Crystal & Space group & System & Method & Remark & Result \\
\hline
orthorhombic BiIn$_{2}$Se$_{4}$ & Imma & calculated at 300 K & r2SCAN+rVV10 & metallic, and in good metals electrons carry most of the heat; the lattice part leaves out scattering by electrons, so may be too high & phonon thermal conductivity 0.74 W/(m·K); phonon thermal conductivity of the isotopically pure crystal 0.74 W/(m·K); lattice thermal conductivity at a grain size of 100 nm 0.63 W/(m·K); thermal diffusivity of the lattice 0.53 mm²/s; isochoric volumetric heat capacity 1.39 MJ/(m³ K); C$_{v}$-weighted anharmonic phonon linewidth as % of frequency 6.7 \\
monoclinic V(BF$_{4}$)$_{2}$ & C2/m & - & r2SCAN+U+rVV10 and HSE06 & - & position of the strongest infrared absorption band 974 cm^-1; band strength A of the most intense IR absorption 1568 km/mol; summed IR intensity ΣI_IR 4351 km/mol; max. polar LO freq. 1330 cm^-1 \\
orthorhombic SrV$_{2}$O$_{5}$ & Pmmn & calculated at 600 K & r2SCAN+U & - & phonon frequency below which 50% of the heat is carried 70 cm^-1; phonon frequency below which 90% of the heat is carried 505 cm^-1 \\
monoclinic Y$_{2}$Mo$_{4}$O$_{15}$ & P2$_{1}$/c & - & DFT-HSE06 & - & optical dielectric constant 3.26; refractive index 1.81; optical anisotropy Δn 0.048; reflectivity below the band gap 0.083; electronic polarizability volume 34.3 Å³ per formula unit \\
Sn4TeS3 & Pm & electrons & HSE06 + SOC & - & maximum PF/τ at 300 K with a Seebeck coefficient of at least 100 μV/K in magnitude 7.8 ×10¹⁰ W/(m K² s); maximum PF/τ at 600 K with a Seebeck coefficient of at least 100 μV/K in magnitude 30 ×10¹⁰ W/(m K² s) \\
orthorhombic Ru$_{4}$Si$_{3}$ & Pnma & - & DFT-r2SCAN & - & pressure dependence ∂ν$_{i}$/∂P of the highest-frequency vibration 2.9 cm-1/GPa; mode Grüneisen parameter γ of the highest optical phonon 1.77; volumetric elastic modulus 243 GPa \\
PrNiGa2 & Cmmm & - & DFT-r2SCAN & - & ρ (I ∥ a) at 300 K 28 μΩ·cm; b-axis resistivity at 300 K 140 μΩ·cm; electrical resistivity along the c axis at 300 K 29 μΩ·cm \\
monoclinic CaSn$_{2}$F$_{6}$ & C2/c & - & DFT-r2SCAN & without LO-TO splitting & highest phonon wavenumber at q = 0 (without LO–TO splitting) 442 cm^-1 \\
trigonal Zn$_{5}$Se$_{4}$S & P3m1 & - & r2SCAN + SOC & - & undoped thermopower at 900 K with ∇T along a -675 μV K⁻¹ \\
orthorhombic BaLaAuTe$_{3}$ & Cmcm & - & HSE06 + SOC & - & n$_{i}$(600 K) 4.8e+14 per cm³; n$_{i}$(900 K) 4.2e+16 per cm³ \\
tetragonal Sr$_{5}$Bi$_{2}$O$_{2}$ & P4/mmm & holes in the valence band & r2SCAN + SOC & The undoped crystal's own electrons and holes change the coefficient by 10 μV/K or more up to 10¹⁸ per cm³ at 600 K and up to 10¹⁹ at 900 K, and the second set's often at heavier doping and lower temperature too. Those values hang on the gap, and on giving electrons and holes the same relaxation time. r2SCAN usually makes a gap too narrow. HSE06 gives these bands a gap of 0.63 eV & maximum PF/τ at 300 K with a Seebeck coefficient of at least 100 μV/K in magnitude 2.2 ×10¹⁰ W/(m K² s) \\
double perovskite Ca$_{3}$TeO$_{6}$ & - & - & DFT-r2SCAN & - & α$_{a}$ (300 K) 12.9 ppm/°C; thermal expansion coefficient along the b axis at 300 K 3.8 ppm/°C; linear thermal expansion coefficient along the c axis at 300 K 12.5 ppm/°C \\